First-principles data

1. rhombohedral La2ScAlO6 in R-3: SevenNet-l3i5+D3(BJ) (machine-learned potential) formation energy -3.51 eV per atom
2. corundum-type In2O3 in R-3c: PBEsol (remark: doubtful: it includes the strain energy of another functional's geometry) formation energy -1.66 eV per atom; vs experiment: formation enthalpy = -925.92 kJ/mol (α, 298 K)
3. tetragonal Ba2SbTaO6 in P4/mmm: SevenNet-0 (machine-learned potential) formation energy -2.51 eV per atom
4. monoclinic In3SbSe3Te3 in Pm: PBE+D3(BJ) formation energy -0.31 eV per atom
5. trigonal WReS3Te in P3m1: PBE+D3(BJ) formation energy -0.40 eV per atom
6. tetragonal HfZrIr6B in P4mm: PBE formation energy -0.75 eV per atom
7. monoclinic YInGaP3 in C2/m: PBE formation energy -0.45 eV per atom
8. tetragonal VNbO4 in I-4m2: PBEsol formation energy -2.56 eV per atom